We ran r2SCAN meta-GGA on Sr2FeH6 (Fm-3m) and found that its ρ is 3.88 g/cm3, its energy above the convex hull of competing phases is -140 meV atom⁻¹ and its cohesion energy is 3.05 eV per atom.
We ran r²SCAN+rVV10 on BaIn$_{2}$GeTe$_{6}$ (I422) and found that its ρ is 5.38 g/cm3, its energy above the convex hull of competing phases is 47 meV atom⁻¹ and its cohesion energy is 3.30 eV per atom.